Simulation summary

IrSi [Pnma], interstitial Mn (Mn$_{i}$) diffusion, axes b < a < c by r²SCAN -> Bader charge of Mn in the lowest-energy configuration 0.50 e, magnetic moment of the manganese atom in the minimum-energy configuration 2.57 μ_B, defect-induced volume change upon relaxation, lowest-energy state 14.7 Å3, shortest Mn–Si interatomic distance in the most stable configuration 2.26 Å, shortest Mn–Ir interatomic distance in the most stable configuration 2.50 Å
RhAl [Pm-3m], Mn migration by the vacancy mechanism, on Al's site, paired with a vacancy of Al by r²SCAN -> Bader charge of Mn in the lowest-energy configuration 0.85 e, magnetic moment of the manganese atom in the minimum-energy configuration 3.91 μ_B, defect-induced volume change upon relaxation, lowest-energy state -4.6 Å3, shortest Mn–Rh interatomic distance in the most stable configuration 2.60 Å, shortest Mn–Al interatomic distance in the most stable configuration 2.94 Å